Simulation summary

## Pb₂MnO₄ (#135)
r²SCAN results
magnetization M: 0.00 μB per atom

## SrNi2Ga2 (I4/mmm)
r²SCAN results
density: 6.29 g/cm³
cohesive energy E_c: 3.75 eV/atom
Fermi-level density of states: 0.68 per eV per atom

## NaNi(SO₄)F (#15)
r²SCAN+U results
volume per atom: 11.3 Å^3/atom

## ordered CsMg₀.₅Hg₀.₅F₃ (#225)
PBEsol, at 300 K with vibrations results
PBEsol volume at 300 K including vibrational effects: 16.86 Å^3/atom

## Cs₂NbVSe₆ (#8)
r²SCAN results
density: 4.80 g/cm³
energy relative to the most stable decomposition products: 20 meV atom⁻¹
cohesive energy E_c: 3.86 eV/atom

## LaBiCu₂Se₄ (#156)
r²SCAN results
volume per atom: 25.1 Å^3/atom

## KCrSe (#129), start: HSE06
DFT (HSE06) results
energy gap E_g of the HSE06 starting point for one-shot GW: 0.44 eV

## NaCu3TiS4 (P-43m)
HSE06 results
theoretical E_g: 2.74 eV

## VW6BC2 (Cmc21)
r²SCAN results
E_f: -0.03 eV/atom

## half-Heusler ScPtSb, species: Pt Sb
r²SCAN results
reaction energy for loss of platinum as a solid: 1.68 eV/atom
mass of platinum liberated in step 1 relative to initial sample mass: 53.9 %
reaction energy for loss of antimony as a solid: 1.31 eV/atom
mass of antimony liberated in step 1 relative to initial sample mass: 33.7 %

## Cs3TaS4 (I-43m)
r²SCAN+rVV10 results
density: 4.06 g/cm³
energy relative to the most stable decomposition products: 69 meV atom⁻¹
cohesive energy E_c: 4.35 eV/atom

## LiMnCrSe₂ (#115)
r²SCAN results
volume per atom: 21.4 Å^3/atom